Within r2SCAN+rVV10//rev-vdW-DF2, the reaction Ru(cyclo[C(C(CH3)2)CHCHC(CH3)CHCH])(chd)* → Ru(chd)* + cyclo[C(C(CH3)2)CHCHC(CH3)CHCH]* on Ru(0001) (chd: 1,3-cyclohexadiene) (remark: the same calculation in rev-vdW-DF2 missed its lab check; a bond is so stretched that an adsorbate may be little more than its pieces; the path may not begin at the reactant's pose; no saddle was found on the path) is found to have an E$_{max}$(proposed path) − E(adsorbed reactant) of 0.00 eV.

the reaction Al(CH3CH(CH2)CH3)2(CH2CHCH2)* → Al(CH3CH(CH2)CH3)2* + CH2CHCH2* on Al/Co-terminated CoAl(110) was studied in rev-vdW-DF2 (remark: this method missed its lab check; a bond is so stretched that an adsorbate may be little more than its pieces; the program warned about an electronic state; no saddle, as the path falls straight to the products), where its E$_{max}$(proposed path) − E(adsorbed reactant) equals 0.07 eV.

the reaction Ta(N(CH3)2)3(NH)* → Ta(N(CH3)2)2(NH)* + N(CH3)2* on N-terminated ε-TaN(10-11) was studied in RPBE//rev-vdW-DF2 (remark: no saddle was found on the path), where its E$_{max}$(proposed path) − E(adsorbed reactant) equals 0.36 eV.

Within RPBE//rev-vdW-DF2, the reaction Co(CO)4* → Co(CO)3* + CO* on Si-terminated CoSi2(111) precovered with 3.6 CO per nm² (1.12 nm² cell) (remark: the barrier may be far too high, as the top wasn't joined to the reactant; no saddle, as the path falls straight to the products) is found to have an E$_{max}$(proposed path) − E(adsorbed reactant) of 0.46 eV and an apparent barrier along the proposed path, referenced to the gas-phase reactant of 0.24 eV.

surface decomposition of Al(C$_{2}$H$_{5}$)Cl* to Al(C$_{2}$H$_{5}$)* + Cl* on the Al termination of Al$_{3}$Ta(110) was studied in optB88-vdW//rev-vdW-DF2 (remark: the same calculation in rev-vdW-DF2 missed its lab check; no saddle was found on the path; the top lies below the separated reactants or products), where its E$_{max}$(proposed path) − E(adsorbed reactant) equals 0.38 eV.

Within optB88-vdW//rev-vdW-DF2, detachment of acac from SiH in SiHOC(CH$_{3}$)(CHC(CH$_{3}$)(O))* on Mo(321), with both fragments remaining adsorbed (acac: acetylacetonate) (remark: the same calculation in rev-vdW-DF2 missed its lab check; no saddle, as the path falls straight to the products; the top lies below the separated reactants or products) is found to have an E$_{max}$(proposed path) − E(adsorbed reactant) of -0.12 eV.

the surface dissociation step CH$_{3}$CH$_{2}$NHCH$_{3}$* + * → CH$_{3}$CHNHCH$_{3}$* + H* on Ni/Si-terminated NiSi(111) was studied in RPBE//rev-vdW-DF2 (remark: a much lower path may exist; no saddle was found on the path), where its E$_{max}$(proposed path) − E(adsorbed reactant) equals 1.15 eV and its apparent barrier along the proposed path, referenced to the gas-phase reactant equals 0.49 eV.

the reaction Ni(tmeda)Cl* → Ni(tmeda)* + Cl* on Al/Ni-terminated NiAl(110) (tmeda: tetramethylethylenediamine) was studied in RPBE//rev-vdW-DF2 (remark: no saddle, as the path falls straight to the products), where its E$_{max}$(proposed path) − E(adsorbed reactant) equals 0.13 eV.

the reaction Cu(CH3N(CH3)CH2C(CH3)O)(dmap)* → Cu(dmap)* + CH3N(CH3)CH2C(CH3)O* on Cu(111) (dmap: 1-dimethylamino-2-propoxide) was studied in r2SCAN+rVV10//rev-vdW-DF2 (remark: the same calculation in rev-vdW-DF2 missed its lab check; no saddle was found on the path), where its E$_{max}$(proposed path) − E(adsorbed reactant) equals 0.10 eV.

the formation of surface-bound methylcyclopentadienyl and SiCl from adsorbed cyclo[C(CH$_{3}$)(SiCl)CHCHCHCH] on the Si termination of PtSi(011) (lattice constants b < a < c) was studied in RPBE//rev-vdW-DF2 (remark: the surface itself rearranges; no saddle, as the path falls straight to the products), where its E$_{max}$(proposed path) − E(adsorbed reactant) equals 0.62 eV.

the reaction Al(acac)(CH3)2* → Al(acac)(CH3)* + CH3* on Co(0001) (acac: acetylacetonate) was studied in RPBE//rev-vdW-DF2 (remark: no saddle, as the path falls straight to the products; the reactant is unbound in this method, so this means little), where its E$_{max}$(proposed path) − E(adsorbed reactant) equals 0.12 eV.

the reaction Ti(C6H6)* → Ti* + C6H6* on Si-terminated TiSi(210) (axes b < c < a) was studied in optB88-vdW//rev-vdW-DF2 (remark: the same calculation in rev-vdW-DF2 missed its lab check; no saddle was found on the path), where its E$_{max}$(proposed path) − E(adsorbed reactant) equals 1.64 eV.